[WC] VFeBr6 (R3, #146), 2D slab, 1-layer (remark: not the ground state): magnetic moment = 0.8 μ_B/atom
[DFT (LDA)] ordered W0.75Mo0.25S2 (Pmm2, #25), W-site Nb (site 2 of 3), substitution level 1/6 (remark: doubtful: it includes the strain energy of another functional's geometry): energy of substitution = -0.6 eV
[DFT (LDA)] Cr3Si (Pm-3n), V substituting for Cr, 1 in 24 (remark: doubtful: it includes the strain energy of another functional's geometry): energy of substitution = -0.4 eV
[PW91] D019 WCo3: magnetic moment = 0.2 μ_B/atom
[DFT-PBEsol] RuCo2NiSi8 (P4/mmm, #123), Co-site Zn, substitution level 1/4: energy of substitution = 2.3 eV
[SevenNet-l3i5 (machine-learned potential)] Ge10SiCP12, 2D slab (remark: doubtful: the reference from which the result counts may be unsound): E_mix (reference: Ge5SiP6 and Ge5CP6 sheets of the same type) = -5.848 meV atom⁻¹
[HSE06@PBE] ZnCl2 (I-42d, #122), (110) surface plane, 9.7 Å thick: theoretical bandgap energy = 5.3 eV
[DFT-PBEsol] NaVO2 (C2/m, #12), neutral missing O atom, +1.5% equibiaxial strain in (001) ∥ {0001}_hex, supercell size: 36 atoms (remark: not the ground state): max. atomic spin moment m_s = 1.514 μ_B
[DFT-PBE] chalcopyrite CuInSe2 (I-42d, #122): lattice parameter along the a axis = 5.872 Å, lattice parameter c = 11.82 Å; vs measured: a = 5.785, c = 11.56 Å (chalcopyrite, 298 K)
[HSE06@PBE] MgZnAl4O8 (F-43m, #216), neutral interstitial O, calculated in a cell of 28 atoms: theoretical maximum gap around the Fermi energy = 5.638 eV, theoretical energy gap between occupied and unoccupied states = 5.638 eV
[SCAN] ZrO2, thin film exposing the (001) face, t ≈ 8 Å, outermost O atoms replaced with S: electron affinity χ = 5.2 eV
[PW91] ordered Sn0.5Ge0.5O2 (Cmmm, #65), (010) surface plane, 10.0 Å thick: ionisation energy = 7.1 eV
[PET-OMat-S (machine-learned potential)] ordered Hf0.5Zr0.5Mo2 (F-43m, #216), Hf-site Ti, substitution level 1/4: energy of substitution = 0.6 eV
[DFT-r2SCAN] Nb2WCN2 (P3m1, #156), (11-20) surface plane, 7.4 Å thick: DOS near E_F (about ±0.2 eV) = 0.499 states/eV per atom
[DFT-r2SCAN] KO3Cl, thin film exposing the (010) face, approximately 8 Å thick: ionisation energy = 7.0 eV
[DFT-PBEsol] breithauptite (NiSb) (P63/mmc), (11-20) surface, 3.9 Å film: DOS near E_F (about ±0.4 eV) = 0.511 states/eV per atom
[DFT-PBEsol] fluorite-type CoSi2 (Fm-3m), (111) surface, 18.4 Å film: surface formation energy = 1.7 J m-2
[DFT (LDA)] SnSi5 (Cm, #8), Sn-site Sb, substitution level 1/5: theoretical maximum gap around the Fermi energy = 0.317 eV, theoretical energy gap between occupied and unoccupied states = 0.000 eV
[RPBE+D3] InAl2As3 (Imm2), (010) surface, 18.7 Å film: ionisation energy = 4.9 eV
[DFT-PBE] HfWNi4 (C2/m, #12), (100) surface plane, 11.7 Å thick: WF = 4.2 eV
[optB88-vdW] InAl3C3 (P-6m2, #187), C-site N (5-fold site), N doping level: 4.76%: DOS near E_F (about ±0.4 eV) = 0.224 states/eV per atom
[DFT-r2SCAN] ThCd2 (P6/mmm, #191), (11-20) surface plane, 10.0 Å thick: mean nearest-neighbor separation = 3.067 Å, distance between the top and bottom atomic planes of the slab = 7.947 Å, closest atom–atom distance = 2.855 Å
[DFT-PBEsol] MgPbSSe (R3m), (11-20) surface, 8.1 Å film: theoretical direct gap E_g,dir = 1.990 eV
[DFT-PBEsol] TiNbCu2 (P2/m): lattice parameter along the a axis = 4.790 Å, lattice parameter b = 2.658 Å, lattice parameter c = 8.862 Å, density ρ = 7.884 g/cc, mean nearest-neighbor separation = 2.647 Å, lattice parameter β (conventional cell) = 90.09 deg